Computed values

Ge–O bond cleavage in GeF₃-OSiH₃, a cluster model of oxidized SiGe, via acidic hydrolysis with H₃O⁺ in aqueous solution, 3 further explicit waters, etchant at 1 mol/L, associative path; ωB97M-V/C-PCM//B3LYP-D4 (remark: this method missed its lab check); ΔG‡(25 °C, largest rise from reactants or any earlier minimum) 56.0 kJ mol⁻¹; log10 of the Eyring rate constant per bond (s⁻¹) at 25 °C and 1 M etchant 3.0